DFT results

When Ga$_{0.75}$Sc$_{0.25}$N (wurtzite), Al content 8.33% of cation sites (stress-free, one quasi-random Ga32Sc12Al4N48 cell, single domain) is calculated with r2SCAN (remark: not checked against measurements), the elastic constant C11 is 303 GPa, the elastic constant C12 is 139 GPa, the elastic constant C13 is 118 GPa, the elastic constant C33 is 267 GPa and the elastic constant C44 is 84 GPa.